Simulation summary

## monoclinic AuCl2K(100) in C2/m, no. 12, 12.2 Å thick film
WC results
ionization potential (IP): 6.3 eV

## K$_2$TlCl$_3$ in Immm, orthorhombic, (001) facet, thickness t = 6.7 Å
r²SCAN+D3(BJ)-ATM results
ionization potential (IP): 5.0 eV